Computed values

CuCd<sub>2</sub>AlTe<sub>4</sub> (space group I-42m, tetragonal) / r2SCAN / cell volume per atom: 31 Å^3/atom
BiNi<sub>2</sub>Te<sub>2</sub> (space group P6<sub>3</sub>/mmc, hexagonal) / optB86b-vdW / cell volume per atom: 22 Å^3/atom
GdNi<sub>2</sub>Al (space group P6<sub>3</sub>/mmc, hexagonal) / r2SCAN / cell volume per atom: 17 Å^3/atom
Ag<sub>4</sub>AuZn<sub>4</sub> (space group I4/mmm, tetragonal) / r2SCAN / cell volume per atom: 16 Å^3/atom